Computed values

Formula & Case & Functional & Remark & Minimum segregation energy over all sites, relative to a substitutional site in bulk Ir (negative if bound) [eV] \\
\hline
F at the Σ9 symmetric tilt grain boundary with [1-10] tilt axis and (221) habit plane in fcc Ir & Γ = 1/0.89 atoms/nm² & r2SCAN meta-GGA & this method missed its lab check & -1.78 \\
O at the coincidence interface of Ir(111) with Ti-terminated TiN(111) & one solute atom per 1.02 nm², matched at 16:13 surface cells, rotated by 13.9°, TiN strained by 0.8% and 0.8% & r2SCAN meta-GGA & not checked against measurements; an idealized interface, with no sites tried inside the TiN & -3.21 \\